Cd₃Se₂Te (No. 5) (keeping the Hg₃Se₂Te lattice) was studied in DFT (r2SCAN), where its theoretical E_g equals 0.17 eV.
LaIr₃Zn₂ (No. 191) was studied in HSEsol, where its theoretical E_g equals 0.00 eV.
SnSiO4 (Cmmm) (at 5 GPa) was studied in GW (G0W0 from HSE06), where its theoretical E_g equals 5.41 eV.
Cu₂ZnPbSe₄ (No. 121) was studied in hybrid DFT (HSE06), where its theoretical E_g equals 0.00 eV.
Cd₃Zn₄S₇ (No. 160) was studied in AK13, where its theoretical E_g equals 2.93 eV.
Within LAK, Zr₃S₄Te₂ (No. 156) is found to have a theoretical E_g of 0.00 eV.
Ti₄In₃ (No. 191) was studied in SCAN, where its theoretical E_g equals 0.00 eV.
Ta₂NbSi (No. 40) (-1% biaxial strain parallel to (010)) was studied in HSE03+SOC, where its theoretical E_g equals 0.00 eV.